Simulation summary

hybrid DFT (HSE06) run on phosphorus vacancy near the interface of Al2O3 with the In-terminated (001) surface of InP, 1.9 Å into the InP from interface 2, the lower cation-terminated (001) face of InP against Al2O3, at a site bonded to 4 In (remark: one site in one model; this method missed its lab check) finished: isotropic HFCC (115In) of the atom with the largest spin population, charge state -2 = 4155.9 MHz
hybrid DFT (HSE06) run on V_As with H added near the fully strained In0.5Ga0.5As/InP(001) interface, 0.8 angstroms inside the In0.5Ga0.5As from interface 1 (remark: one site in one model; this method missed its lab check) finished: isotropic HFCC (115In) of the atom with the largest spin population, charge state -1 = 3956.7 MHz